- Fe5Sn7 (No. 107): r2SCAN shear modulus of elasticity 40 GPa, Young's modulus E 99 GPa